{"formula": "Mg4PtPdGe2", "sg": "P-6m2", "xc": "r²SCAN", "formation energy [eV atom⁻¹]": -0.5}
{"formula": "In3AlNP3", "sg": "Cm", "case": "applied [001]–[010] shear of +5.4%", "xc": "PBEsol", "remark": "without LO-TO splitting", "highest-frequency Γ mode without LO–TO splitting [cm^-1]": 480}
{"formula": "Ta2SiGe3", "sg": "C2", "xc": "PBEsol", "calculated VBM–CBM gap [eV]": 0.0, "expt.": "TaGe1.5Si0.5 (alloy): band gap = 0 eV (metallic, no gap)"}
{"formula": "Mg2Al2S3Te2", "sg": "P-3m1", "case": "at 3 gigapascals", "xc": "HSE06+D3", "remark": "without LO-TO splitting", "highest-frequency Γ mode without LO–TO splitting [cm^-1]": 596}
{"formula": "Y3Ru2Cu", "sg": "P4/mmm", "xc": "PET-OMat-S (machine-learned potential)", "formation energy [eV atom⁻¹]": -0.3}
{"formula": "MgZnO2", "sg": "I41/amd", "case": "(001) in-plane biaxial strain of -2.25%", "xc": "PET-MAD-S 1.6+D3(BJ) (machine-learned potential)", "atomic volume [Å3/atom]": 9}
{"formula": "Cd4ZnS3Se2", "sg": "R3m", "xc": "TM", "effective mass of electrons [mₑ]": 0.12}
{"formula": "Sr2CrWO6", "sg": "I4/m", "xc": "HSE06", "atomic volume [Å3/atom]": 12}
{"formula": "BaSbO3", "sg": "R-3", "case": "-2.25% biaxial strain in the (11-20) plane", "xc": "BEEF-vdW", "lowest ω_opt(Γ) (< 0 if imaginary) [cm^-1]": 55.12}
{"formula": "AgCu2PS4", "sg": "Pmn21", "case": "+0.8% [010] uniaxial strain", "xc": "r²SCAN", "strain energy [meV per atom]": 0.267, "uniaxial stress σ (positive in tension) [GPa]": 0.592}
{"formula": "Al5P3As2", "sg": "Imm2", "xc": "PBEsol", "bulk modulus [GPa]": 81}
{"formula": "CuVO3", "sg": "Cmcm", "xc": "HSE06", "remark": "doubtful", "calculated VBM–CBM gap [eV]": 1.3}